DFT results

## Cs2Sn2BrCl5 (P21/c)
HSE06 results
computed least direct gap: 3.26 eV

## CsHgScTe3 (Cmcm)
HSE06 results
computed least direct gap: 1.51 eV

## Cs2 O7 Tl2 V2 (No. 156)
HSE06 results
computed least direct gap: 4.50 eV

## Li1 O2 Sc1 (No. 141)
HSE06 results
computed least direct gap: 5.78 eV

## BaCdTe2 (Cmc21)
HSE06 results
computed least direct gap: 1.93 eV

## C1 N2 Zn1 (No. 131)
HSE06 results
computed least direct gap: 4.22 eV

## Cd1 Na2 O4 Si1 (No. 121)
HSE06 results
computed least direct gap: 4.50 eV

## Zr3SiO8 (I-42m)
r2SCAN results
computed least direct gap: 4.68 eV

## pyrochlore Pr2Hf2O7
HSE06 results
remark: 4f levels left out
computed least direct gap: 5.66 eV
computed band gap with spin-orbit coupling: 5.57 eV

## O12 W1 Y6 (No. 148)
HSE06 results
computed least direct gap: 4.63 eV

## wurtzite-derived Zn3MoN4
r2SCAN results
computed least direct gap: 2.71 eV

## Na3 Se4 Ta1 (No. 217)
HSE06 results
computed least direct gap: 2.44 eV

## La2 O7 Ti2 (No. 36)
HSE06 results
computed least direct gap: 4.62 eV
lab value: La2 O7 Ti2 (monoclinic perovskite, P21): band gap = 3.8 eV

## Br4 Pt1 Tl2 (No. 65)
HSE06 results
computed least direct gap: 2.26 eV

## Hg1 In2 O4 (No. 227)
HSE06 results
computed least direct gap: 1.68 eV

## Na2CuP (Cmcm)
r2SCAN results
computed least direct gap: 1.03 eV